PET-MAD scaled to r²SCAN, in a cluster expansion on structures that the potential relaxed and DFT didn't run on tetragonal HfSiS [P4/nmm, No. 129], pair: S Si finished: proportion of anti-site defects at 1000 K (MLIP-based CE, DFT-scaled) = 0.0 %, ordering energy from an MLIP-based cluster expansion, scaled to DFT = 428 meV atom⁻¹
PET-MAD, in a cluster expansion on structures that the potential relaxed and DFT didn't run on trigonal Li3Pd2Pt [P-3m1, No. 164], pair: Pd Pt (remark: not scaled to DFT) finished: proportion of anti-site defects at 1000 K (MLIP-based CE, DFT-scaled) = 66.7 %, ordering energy from an MLIP-based cluster expansion, scaled to DFT = -4 meV atom⁻¹
PET-MAD scaled to r²SCAN+rVV10, in a cluster expansion on structures that the potential relaxed and DFT didn't run on tetragonal MgCuGe [P4/nmm, No. 129], pair: Cu Ge finished: proportion of anti-site defects at 1000 K (MLIP-based CE, DFT-scaled) = 0.0 %, ordering energy from an MLIP-based cluster expansion, scaled to DFT = 197 meV atom⁻¹
PET-OMATPES, in a cluster expansion on structures that the potential relaxed and DFT didn't run on Li6NiZn2Si3 [Imm2], pair: Ni Zn (remark: not scaled to DFT) finished: proportion of anti-site defects at 1000 K (MLIP-based CE, DFT-scaled) = 66.7 %, ordering energy from an MLIP-based cluster expansion, scaled to DFT = 4 meV atom⁻¹
PET-MAD, in a cluster expansion on structures that the potential relaxed and DFT didn't run on tetragonal Li2SnBi [P4/mmm, No. 123], pair: Bi Sn (remark: not scaled to DFT) finished: proportion of anti-site defects at 1000 K (MLIP-based CE, DFT-scaled) = 50 %, ordering energy from an MLIP-based cluster expansion, scaled to DFT = -4 meV atom⁻¹
PET-MAD scaled to r²SCAN, in a cluster expansion on structures that the potential relaxed and DFT didn't run on orthorhombic MgBCH [Pmn21, No. 31], pair: B C finished: proportion of anti-site defects at 1000 K (MLIP-based CE, DFT-scaled) = 0.0 %, ordering energy from an MLIP-based cluster expansion, scaled to DFT = 210 meV atom⁻¹